Computed values

We ran r2SCAN meta-GGA on Si: the Si(001) surface with 1 C, 2 Si and 2 H added, structure f97d5d and found that its total energy change from the initial state is -0.80 eV.

We ran PBEsol on HfO2: polar orthorhombic HfO2 with 1 Al, 1 La and 1 O added, and 2 Hf removed, in charge state −2, structure 8101e6 and found that its total energy change from the initial state is 0.18 eV.